Task: estimate the ωB97M-V//ωB97X-D3(BJ) result for the gas-phase dissociative ionization e⁻ + Co(CO)(NO)(py) → Co(NO)(py) + CO⁺ + 2 e⁻ (py: pyridine) (remark: not checked against measurements; the double hybrid and the other functionals disagree; spin-contaminated).
Answer: thermodynamic threshold (T = 0 K) 15.44 eV

Task: estimate the PBE0-D3(BJ)//ωB97X-D3(BJ) result for the gas-phase dissociative electron attachment e⁻ + YEt2(NH2) → YEt(NH2) + C2H5⁻ (remark: not checked against measurements).
Answer: thermodynamic threshold (T = 0 K) 2.98 eV

Task: estimate the r²SCAN-D4//ωB97X-D3(BJ) result for the gas-phase dissociative electron attachment e⁻ + Mo(NCMe)2 → Mo(NCMe)⁻ + MeCN (NCMe: acetonitrile) (remark: not checked against measurements; a ground state's spin is unsure).
Answer: thermodynamic threshold (T = 0 K) 1.24 eV

Q: What does ωB97M-V//ωB97X-D3(BJ) give for the gas-phase ion-pair formation e⁻ + TeCl(OtBu) → TeCl⁻ + OtBu⁺ (rearranged) + e⁻ (remark: not checked against measurements)?
A: The thermodynamic threshold (T = 0 K) is 5.79 eV.

Task: estimate the r²SCAN-D4//ωB97X-D3(BJ) result for the gas-phase dissociative electron attachment e⁻ + Ti(vinyl)(NMe2)3 → Ti(vinyl)(NMe2)2⁻ (rearranged) + NMe2 (remark: not checked against measurements).
Answer: thermodynamic threshold (T = 0 K) 3.08 eV

Q: What does B2GP-PLYP-D3(BJ)//ωB97X-D3(BJ) give for the gas-phase dissociative electron attachment e⁻ + InCl<sub>2</sub>(hmds) → InCl<sub>2</sub>⁻ + hmds (hmds: bis(trimethylsilyl)amido) (remark: not checked against measurements)?
A: The thermodynamic threshold (T = 0 K) is 0.15 eV.

Task: estimate the r²SCAN-D4//ωB97X-D3(BJ) result for the gas-phase dissociative ionization e⁻ + SiH(NMe2)2 → SiH(NMe2) + NMe2⁺ (rearranged) + 2 e⁻ (remark: not checked against measurements).
Answer: thermodynamic threshold (T = 0 K) 8.23 eV

Q: What does B2GP-PLYP-D3(BJ)//ωB97X-D3(BJ) give for the gas-phase dissociative electron attachment e⁻ + PH(NEtMe)2 → PH(NEtMe)⁻ + NEtMe (remark: not checked against measurements)?
A: The thermodynamic threshold (T = 0 K) is 2.15 eV.

Q: What does CCSD(T)//ωB97X-D3(BJ) give for the gas-phase dissociative electron attachment e⁻ + Sn(allyl)Cl3 → Sn(allyl)Cl2⁻ + Cl (remark: not checked against measurements)?
A: The thermodynamic threshold (T = 0 K) is 0.40 eV.

Q: What does B2GP-PLYP-D3(BJ)//ωB97X-D3(BJ) give for the gas-phase dissociative ionization e⁻ + MgCp(vinyl) → Mg(vinyl) + Cp⁺ + 2 e⁻ (remark: not checked against measurements)?
A: The thermodynamic threshold (T = 0 K) is 11.83 eV.

Q: What does r²SCAN-D4//ωB97X-D3(BJ) give for the gas-phase dissociative ionization e⁻ + V(NtBu)Cl3 → V(NtBu)Cl2⁺ + Cl + 2 e⁻ (remark: not checked against measurements)?
A: The thermodynamic threshold (T = 0 K) is 12.05 eV.

Q: What does PBE0-D3(BJ)//ωB97X-D3(BJ) give for the gas-phase dissociative ionization e⁻ + TaCl4(NiPr2) → TaCl4 + NiPr2⁺ (rearranged) + 2 e⁻ (remark: not checked against measurements)?
A: The thermodynamic threshold (T = 0 K) is 7.86 eV.

Q: What does r²SCAN-D4//ωB97X-D3(BJ) give for the gas-phase ion-pair formation e⁻ + Sc(vinyl)3 → Sc(vinyl)2⁺ + C2H3⁻ + e⁻ (remark: not checked against measurements)?
A: The thermodynamic threshold (T = 0 K) is 8.42 eV.

Task: estimate the PBE0-D3(BJ)//ωB97X-D3(BJ) result for the gas-phase dissociative electron attachment e⁻ + Hf(allyl)(NMe2)3 → Hf(NMe2)3 + allyl⁻ (remark: not checked against measurements).
Answer: thermodynamic threshold (T = 0 K) 2.46 eV

Q: What does r²SCAN-D4//ωB97X-D3(BJ) give for the gas-phase dissociative ionization e⁻ + CrCp(CO)2(NO) → CrCp(CO)2 + NO⁺ + 2 e⁻ (remark: not checked against measurements; the double hybrid and the other functionals disagree)?
A: The thermodynamic threshold (T = 0 K) is 12.85 eV.

Q: What does PBE0-D3(BJ)//ωB97X-D3(BJ) give for the gas-phase dissociative electron attachment e⁻ + WCl5(OtBu) → WCl4(OtBu)⁻ + Cl (remark: not checked against measurements)?
A: The thermodynamic threshold (T = 0 K) is -0.21 eV.